Calculated properties

Q: What does PET-MAD-S 1.6+D3(BJ) (machine-learned potential) give for the (11-20) surface of GaAl3Sb4 [R3m] (6.6 Å film)?
A: The surface energy is 0.77 J/m2.

Q: What does PBE give for NiAs-type IrSn (11$\bar{2}$0) (6.1 Å thick)?
A: The mean distance to the nearest neighbour is 2.651 Å, the distance between the film's outermost nuclei is 4.024 Å and the shortest distance between two atoms is 2.636 Å.